Q: What does r2SCAN give for an interstitial I atom (I_i) in trinickel aluminide [Pm-3m] (another low site, I takes a site of Al and pushes that atom out, I next to 12 Ni, one Al atom moved from its own site to a site of Ni, host Ni displaced off the lattice sites, 0.04 Å from the nearest ideal Al site) (remark: run without spin, though r2SCAN would give the crystal moments)?
A: The minimum I-Ni distance is 2.43 Å and the shortest I–V_Ni distance is 4.3 Å.

Q: What does PBEsol ΔSCF on r2SCAN geometries give for C on O's site next to Sr on Hf's site in monoclinic HfO2 [P21/c] (charge -2, on the O site with 3 Hf at 2.04 to 2.14 Å, atom: C with 1 O at 1.61 Å, 3 Hf at 2.08 to 2.39 Å and 1 Sr at 2.63 Å, part of the defect) (remark: such values missed their lab check)?
A: The ΔEB(C 1s) relative to C_i (q = +4) is -9.48 eV.